DFT results

Task: estimate the r2SCAN+D3(BJ) result for a 2D sheet of KSnFBr2 (space group P21/m) (layer count 1).
Answer: computed direct band gap 3.682 eV

Task: estimate the PBEsol result for the (100) surface plane of orthorhombic CaPbO3 (11.8 Å thick).
Answer: surface energy 1.03 J m-2

Q: What does MS-PBEl give for V7Pt (space group Im-3m)?
A: The near-Fermi-level density of states (DOS, window half-width ≈ 0.4 eV) is 1.132 states/eV per atom.

Q: What does rev-vdW-DF2 give for Sc4TeSe3Cl4 (space group Fmm2)?
A: The atomic volume is 25.6 Å³/atom.

Q: What does HSE12 give for the (010) surface plane of KNa2P (space group Pmmn) (9.6 Å thick)?
A: The computed direct band gap is 1.129 eV.

Task: estimate the HSE06 result for a substitutional Al impurity at the In site in WZ InAs (25% Al substitution).
Answer: cell parameter a 4.234 angstrom, c lattice constant 6.964 angstrom, average distance from the dopant site to its 4 nearest neighbors 2.529 angstrom and ΔV/V (per-atom volumes) -5.124 %

Q: What does HSE06 give for the (100) surface plane of Hg3Zn2Te5 (space group C2) (5.0 Å thick)?
A: The ionization potential (IP) is 5.54 eV.

Q: What does HSE06 give for the (11-20) surface of Cu6InSn (space group P-6m2) (8.1 Å film)?
A: The computed band gap is 0.00 eV.

Task: estimate the vdW-DF3-opt2 result for Au substituting for Pd in BaPd3Ga2 (space group P6/mmm) (1 in 18) (remark: doubtful: it includes the strain energy of another functional's geometry).
Answer: substitution energy E_sub 0.71 eV

Task: estimate the PET-OMat-S (machine-learned potential) result for the (11-20) surface plane of CdZn3Se2Te2 (space group R3m) (10.5 Å thick).
Answer: surface energy 0.23 J m-2

Task: estimate the vdW-DF result for Mg3Au4Sn (space group Im-3m).
Answer: near-Fermi-level density of states (DOS, window half-width ≈ 0.4 eV) 0.282 states/eV per atom

Task: estimate the HSE06 result for a neutral vacant Cl site in a sheet of AlOCl (24-site supercell, all Δμ = 0 relative to the elemental phases) (remark: doubtful: it includes the strain energy of another functional's geometry).
Answer: defect formation enthalpy ΔHf 3.78 eV